Simulation summary

According to PW91, GaAl2As3 [Imm2] has a calculated band gap of 1.53 eV. At the DFT-r2SCAN level, the (11-20) facet of rhombohedral HfSiC2 [#160] (6.6 Å thick layer) shows a calculated band gap of 1.06 eV. At the GW (G₀W₀@PBE) level, monoclinic GaAl3PSbAs2 [#6] shows a calculated band gap of 1.28 eV. According to HSE06@PBE, a two-dimensional structure of monoclinic InGaSe2 [#8] (2-layer stack) has a calculated band gap of 1.73 eV.